With PET-MAD-S 1.6 (machine-learned potential), we obtain for a (1 0 0) slab of MgRa2F6 (I4/mmm, #139) (4.1 Å thick layer) a γ_surf of 0.5 J/m2.

Calculations on the (010) surface of La2AgF8 (C2/m) (5.6 Å film) with SevenNet-l3i5 (machine-learned potential) yield a γ_surf of 0.4 J/m2.

Calculations on a (1 1 0) slab of Al5Rh4Nb (P4/mmm, #123) (4.2 Å thick layer) with HSE06 (remark: doubtful: it includes the strain energy of another functional's geometry) yield a γ_surf of 2.1 J/m2.

With r2SCAN, we obtain for the (010) surface of ZrTiPt2Si2 (Pmc21) (22.3 Å film) a γ_surf of 2.4 J/m2.

With PBEsol, we obtain for the (100) surface of Li2TlMnBr6 (P-1) (20.8 Å film) a γ_surf of 0.1 J/m2.

Calculations on a (11-20) slab of U2SbN2 (P-3m1, #164) (3.8 Å thick layer) with LDA (remark: doubtful: it includes the strain energy of another functional's geometry) yield a γ_surf of 1.5 J/m2.

Calculations on a (1 0 1) slab of Al8Si (I4/mmm, #139) (14.4 Å thick layer) with LDA (remark: doubtful: it includes the strain energy of another functional's geometry) yield a γ_surf of 1.1 J/m2.

Calculations on a (0 1 0) slab of Pb5STe4 (C2/m, #12) (9.0 Å thick layer) with BEEF-vdW (remark: doubtful: it includes the strain energy of another functional's geometry) yield a γ_surf of 0.3 J/m2.

With PBEsol, we obtain for a (1 0 0) slab of Pt4Fe (I4/m, #87) (12.2 Å thick layer) a γ_surf of 2.6 J/m2.

Calculations on the (010) surface of WAlO4 (Cmmm) (13.3 Å film) with LDA (remark: doubtful: it includes the strain energy of another functional's geometry) yield a γ_surf of 1.2 J/m2.

Calculations on a (1 0 1) slab of Al5Pt4Rh (P4/m, #83) (8.5 Å thick layer) with r2SCAN yield a γ_surf of 1.6 J/m2.

Calculations on the (010) surface of Au3GeSb (P-1) (6.2 Å film) with PBEsol yield a γ_surf of 0.5 J/m2.

With PBEsol, we obtain for a (0 1 0) slab of Al3InP2As2 (Cm, #8) (8.0 Å thick layer) a γ_surf of 0.8 J/m2.

With r2SCAN, we obtain for the (100) surface of Cu2InAlTe4 (I-4) (15.2 Å film) a γ_surf of 0.6 J/m2.

With LDA, we obtain for a (1 1 0) slab of GaCuAuSc (F-43m, #216) (11.2 Å thick layer) (remark: doubtful: it includes the strain energy of another functional's geometry) a γ_surf of 1.5 J/m2.

With r2SCAN, we obtain for the (110) surface of Ru4GeSi3 (P4/mmm) (8.3 Å film) a γ_surf of 1.6 J/m2.

Calculations on a (1 1 0) slab of rock-salt lead polonide (7.0 Å thick layer) with HSE06 (remark: doubtful: it includes the strain energy of another functional's geometry) yield a γ_surf of 0.4 J/m2.

Calculations on a (0 0 1) slab of ReSrF6 (Fm-3m, #225) (13.0 Å thick layer) with r2SCAN+rVV10 (remark: doubtful: it includes the strain energy of another functional's geometry) yield a γ_surf of 0.3 J/m2.

With rMS-RPBEl, we obtain for a (1 0 0) slab of AlFe2 (I4/mmm, #139) (7.2 Å thick layer) (remark: doubtful: it includes the strain energy of another functional's geometry) a γ_surf of 2.2 J/m2.

With PET-OMAD-S (machine-learned potential), we obtain for a (1 0 0) slab of Al2Ga2InP5 (I-4m2, #119) (3.9 Å thick layer) a γ_surf of 0.7 J/m2.

With HSE06, we obtain for a (11-20) slab of AgBaP (P6_3/mmc, #194) (8.9 Å thick layer) a γ_surf of 0.7 J/m2.

Calculations on the (100) surface of Au3InSb2 (I4/mmm) (7.9 Å film) with PET-MAD-S 1.6 (machine-learned potential) yield a γ_surf of 0.6 J/m2.

Calculations on a (0 1 0) slab of Rh3Mn2Si (Cmmm, #65) (6.3 Å thick layer) with PBEsol yield a γ_surf of 2.0 J/m2.

Calculations on the (010) surface of In2PSb (Cm) (8.8 Å film) with HISS+SOC (remark: doubtful: it includes the strain energy of another functional's geometry) yield a γ_surf of 0.5 J/m2.